Formula, Symmetry, Case, Method, Result
BaZr2O5, C2/m, holes, r2SCAN+SOC, "Seebeck coefficient (1e+18 cm⁻³ doping, 600 K) 725 uV/K; Seebeck coefficient (1e+19 cm⁻³ doping, 600 K) 527 uV/K; Seebeck coefficient (1e+20 cm⁻³ doping, 600 K) 329 uV/K; Seebeck coefficient (1e+21 cm⁻³ doping, 600 K) 144 uV/K"
GaSiAsS, P3m1, -, r2SCAN+rVV10, "single-axis rms displacement u_rms (Ga, 0 K) 0.045 Å; single-axis rms displacement u_rms (Si, 0 K) 0.050 Å; single-axis rms displacement u_rms (As, 0 K) 0.043 Å; single-axis rms displacement u_rms (S, 0 K) 0.052 Å"